PBEsol gives the (100) surface of Mg-Y-Cu compound Mg₂Y₂Cu in #72 (9.5 Å film) a work function of 3.20 eV.
HISS gives the (110) surface of YB6 in Pm-3m (11.5 Å film) a work function of 5.37 eV. When YB6 (Pm-3m) is measured, the work function is 2.22 eV (extrapolated to 0 K; increases linearly with temperature, thermionic emission).
r2SCAN+rVV10 gives the (100) surface of IrRhNi2 in I-4m2 (5.4 Å film) a work function of 5.25 eV.
PBEsol gives the (11-20) surface of MgHf4InN2 in P-6m2 (4.8 Å film) a work function of 3.59 eV.
HISS+SOC gives the (100) surface of Ag-Sn compound Ag₂Sn in #139 (5.5 Å film) a work function of 3.96 eV.
HSE06 gives the (11-20) surface of CaCu2Si in R-3m (8.1 Å film) (remark: doubtful) a work function of 3.70 eV.
PBEsol predicts that the (100) surface of Fe-Ir compound Fe₂Ir in #12 (12.5 Å film) has a work function of 4.64 eV.
r2SCAN predicts that the (100) surface of TiRuSi in Pnma (9.0 Å film) has a work function of 4.75 eV.
PBEsol predicts that the (100) surface of Sr-Mg-Pd compound SrMgPd in #62 (7.5 Å film) has a work function of 3.66 eV.
PBEsol gives the (110) surface of Mg-Ti-Mo compound MgTi₂Mo in #123 (9.1 Å film) a work function of 4.32 eV.
r2SCAN+rVV10 gives the (101̄0) surface of Sc-Rh-Cu-Zn compound Sc₄Rh₂CuZn in #166 (3.9 Å film) a work function of 3.22 eV.
r2SCAN predicts that the (110) surface of Mg-Sc-Pd compound MgSc₂Pd₃ in #123 (9.3 Å film) has a work function of 3.80 eV.